First-principles data

We ran ωB97X-D3(BJ) on the gas-phase protolysis Ru(acac)3 + HI → Ru(acac)2I + Hacac (Hacac: acetylacetone (enol), acac: acetylacetonate) and found that its ΔS‡(298 K, 1 bar) relative to separated reactants on the doublet surface is -162.1 J/(mol K) and its ΔE$_{ZPE}$ (doublet TS minus separated reactants) is 15.9 kJ mol⁻¹.
When the $\mathrm{Se_{Si}}$–$\mathrm{Pt_{Si}}$ complex in diamond cubic Si (charge +1, spin 1/2, about C1 symmetry, nucleus: Si with 4 Si at 2.35 to 2.38 Å, 3.85 Å from the atom with the most spin) is calculated with DD-PBE0 on HSE06 geometries (remark: sensitive to the k-mesh; rough, as it's sensitive to the k-mesh; the isotropic part lacks core polarization), the ²⁹Si isotropic hf coupling (A$_{xx}$ + A$_{yy}$ + A$_{zz}$)/3 is -31.4 MHz and the silicon-29 dipolar hyperfine coupling constant (A∥ − A$_{iso}$)/2 is -4.25 MHz.
When F-substituted 2H-WSe$_{2}$ (P63/mmc, 1% of Se replaced, N_F = 3.2×10²⁰ cm⁻³) (bulk layered crystal, periodic neutral dopants, undoped r2SCAN+rVV10 lattice, site symmetry m, no SOC) is calculated with r2SCAN on r2SCAN+rVV10 geometries (remark: not checked against measurements; another form is close in energy, and other methods may prefer it; other states lie between the host-like edges), the calculated Δ(E$_{C}$ − E$_{V}$) on doping for the host-like band edges is 0.003 eV.
We ran transition-state theory on r2SCAN+rVV10 on the reaction Si-O + CH3OH → Si-OCH3 + H-O of one molecule with one Si-O bond in organosilicate glass (SiCOH) with CH2 as a quarter of its bridges (modelled as Si32C16O48H32) (at one 1.62 Å bond picked as typical, with the attacked Si bonded to 3 O and 1 C, and the leaving O to 2 Si at an angle of 143° to the bond) (remark: not checked against measurements; the glass is a bond-switching model; may be several orders of magnitude too high; rough, as the saddle's unstable mode wasn't resolved; a higher saddle may lie on the way; no tunnelling or back reaction) and found that its log10 of the first-order rate constant in s⁻¹ at 25 °C for a molecule adjacent to the bond is -28.0 and its log10 of the reaction rate per bond in s⁻¹ at 25 °C, in equilibrium with the gas at 1 bar is -28.0.
When the $\mathrm{V_{N}}$–$\mathrm{C_{B}}$ complex in h-BN (at the measured lattice, charge -1, spin 1/2, about C1 symmetry, nucleus: B with 2 N at 1.41 to 1.45 Å and 1 C at 1.55 Å, 1.55 Å from the atom with the most spin) is calculated with DD-PBE0 on HSE06 geometries (remark: this charge is never the stable one), the ¹¹B Fermi contact term A$_{iso}$ is -17.9 MHz, the ¹¹B anisotropic hyperfine constant b (A∥ = a + 2b) is 3.39 MHz, the ¹¹B quadrupolar coupling constant C$_{Q}$ is 4.02 MHz and the net spin within the atom's Voronoi cell is 0.070 electrons.
We ran LAK on r2SCAN geometries on an O atom (bonded to 2 Ga; 3.75 Å from the defect) at interstitial H (charge -1; as a hydroxyl; nearest metals Ga at 2.4 Å, Ga at 2.5 Å, Ga at 2.7 Å, Ga at 2.7 Å and Ga at 2.8 Å) in Ga$_{2}$O$_{3}$ (amorphous) (remark: such values missed their lab check; a learned potential made the glass; metals trap two of the electrons) and found that its ¹⁷O quadrupole coupling constant (C_Q) is -5.29 MHz.
We ran DFT-r2SCAN on Hf-doped InGaZnO$_{4}$ (R3m, 4% of In sites, 4.9×10²⁰ cm⁻³) (Ga/Zn layer-ordered crystal, charge-neutral dopants repeated periodically, cell at the pristine-host r2SCAN lattice, dopant site 3m, spin-orbit omitted) (remark: the same calculation in HSE06 missed its lab check; another form is close in energy, and other methods may prefer it) and found that its calculated band gap change of the undoped host at the same electron concentration in a jellium background is -0.001 eV, its increase in the absorption threshold energy on adding the same number of electrons to the undoped host in jellium is 0.795 eV, its optical effective mass of the undoped host with the same number of electrons added in a jellium background is 0.354 m₀ and its bare plasma energy of the jellium-doped host at the same electron density is 1.38 eV.
We ran binary-encounter-Bethe (BEB) theory on G0W0 levels//ωB97X-D3(BJ) on gaseous SiI(NMe2)3 (name: tris(dimethylamino)iodosilane) (remark: not checked against measurements) and found that its electron kinetic energy at the ionisation cross-section peak (E$_{peak}$) is 69 eV.
When gaseous ZnCl2(NHMe2) (name: dichloro(dimethylamine)zinc) is calculated with G0W0@ωB97X-D3(BJ)//ωB97X-D3(BJ) (remark: not checked against measurements), the E$_{B}$ of occupied level 2 (numbered from the HOMO, degenerate levels grouped) is 10.8 eV, the E$_{B}$ of occupied level 3 (numbered from the HOMO, degenerate levels grouped) is 11.2 eV, the E$_{B}$ of occupied level 4 (numbered from the HOMO, degenerate levels grouped) is 11.6 eV, the E$_{B}$ of occupied level 5 (numbered from the HOMO, degenerate levels grouped) is 11.8 eV, the E$_{B}$ of occupied level 6 (numbered from the HOMO, degenerate levels grouped) is 13.2 eV and the E$_{B}$ of occupied level 7 (numbered from the HOMO, degenerate levels grouped) is 14.7 eV.
When the band of the bend of CH bonded to two C and Rh (mixed with the C-C stretch of CH bonded to two C and Rh; the highest in wavenumber of 6 such; 2 modes per cell) at the reacting site before the step C5H5* + H* → CpH (earlier: CpH dissociates at a bond to H) on bare Rh(111) surface (A$_{cell}$ = 1.0 nm²) is calculated with r2SCAN+rVV10 (remark: such values missed their lab check in r2SCAN+rVV10), the harmonic vibrational frequency of the band's lowest mode is 1362 cm⁻¹ and the maximum harmonic wavenumber among the band's modes is 1386 cm⁻¹.
When an N atom (bonded to 1 Si at 1.94 Å and 3 Ga at 1.98 to 2.12 Å; 1.9 Å from the defect's centre; 0.6 Å into the GaN from the interface at the N face (000-1) of GaN) at a Si dangling bond (backed by three N) (charge +1; 0.6 Å into the amorphous Si3N4 from the interface at the N face (000-1) of GaN) in a stack of polar-oriented GaN with Si$_{3}$N$_{4}$ overlayers is calculated with PBEsol ΔSCF on HSE06 geometries (remark: atoms' shifts narrowly missed their lab check; one small model of the interface), the N 1s core-level shift relative to the same atom in the defect-free structure is 1.66 eV, the N 1s core-level shift in the initial-state approximation, with respect to the same atom in the absence of the defect is 1.78 eV and the core-hole screening contribution to the N 1s shift with respect to the same atom in the absence of the defect is -0.12 eV.
When SiH$_{2}$I$_{2}$ adsorbed on Si-terminated PtSi(011) (axes b < a < c) with 10.1 F per nm² adsorbed beforehand (lateral cell area: 1.58 nm²) is calculated with optB88-vdW//rev-vdW-DF2 (remark: the same calculation in rev-vdW-DF2 missed its lab check on clean surfaces; the surface itself rearranges; the layer rearranges into a lower form than its reference; an adsorbed state may be short-lived; it may split as it lands; the layer has a lower arrangement that the search missed; may include a further rebuilding of the surface), the ΔE$_{ads}$ (negative for stable adsorption) is -0.57 eV.
When Ge at the symmetric [1-100] tilt grain boundary with (11-23) boundary plane in hcp Ru (solute coverage of one atom per 0.83 nm²) is calculated with DFT-r2SCAN (remark: only its sign was checked against measurements; the host has moments that may be an artifact), the change in ideal work of separation per segregant atom, Rice-Wang thermodynamic model, segregant at its most favourable site on either fracture surface (negative if embrittling) is -1.45 eV and the change in the Griffith work of interfacial separation due to the solute (most stable site on either fracture surface) is -0.28 J/m^2.
We ran r2SCAN+rVV10 on Ca/Hf co-substituted AlN in the layered hexagonal phase, kept flat, with cation-site fractions of 8.33% and 8.33%, respectively (epitaxial constraint: wurtzite-phase (0001), biaxial strain +1%, single quasirandom configuration, Al$_{40}$Ca$_{4}$Hf$_{4}$N$_{48}$) and found that its average volume per cation is 20.33 Å³, its lattice parameter ratio c/a is 1.387 and its mean in-plane stress (tensile positive) is -21.5 GPa.
We ran LAK on r2SCAN geometries on a Zn atom (bonded to 5 O; to 4 O without the defect; 2.65 Å from the defect) at interstitial H (charge -1; as a hydroxyl; nearest metals In at 2.3 Å, In at 2.5 Å, Zn at 2.5 Å, Zn at 2.6 Å and Zn at 2.7 Å) in amorphous multicomponent oxide with In, Ga and Zn cations in a mole ratio of 2:1:3 (remark: such values missed their lab check; a learned potential made the glass; metals trap two of the electrons, and in HSE06 such forms are almost never as stable as charge +1) and found that its ⁶⁷Zn NMR quadrupolar coupling parameter C_Q is 14.9 MHz.
When the etch step (*O)2SiF2 + HF(g) + NH3(g) → (*O)SiF3 + *OH + NH3(g) (HF breaking the Si-O back bond, with NH3 as the proton's relay; once the site has reacted with 1 HF) on α-cristobalite SiO2(101) with 4.9 NH2 per nm² (1.63 nm² cell) is calculated with r2SCAN+rVV10 (remark: not checked against measurements; the surface is metastable, as it has a lower form), the ΔE$_{ads}$ of the co-adsorbed reactant pair (negative if favorable) is -1.30 eV and the E(separated products) − E(separated reactants) at the best site found is -0.50 eV.